H₂O adsorbate on Mo(111) / rev-vdW-DF2 / ΔZPVE on adsorption 0.06 eV / net atoms-in-molecules (AIM) charge of the adsorbate -0.05 e / work function shift on adsorption at 1 adsorbate per 1.2 nm² -0.12 eV / maximum harmonic vibrational wavenumber of the adsorbate 3521 1/cm
MoOCl surface species on an MoSi₂(112) slab (tetragonal, Si-terminated) / rev-vdW-DF2 / ΔZPVE on adsorption 0.05 eV / net atoms-in-molecules (AIM) charge of the adsorbate -0.93 e / work function shift on adsorption at 1 adsorbate per 1.24 nm² 0.45 eV / maximum harmonic vibrational wavenumber of the adsorbate 611 1/cm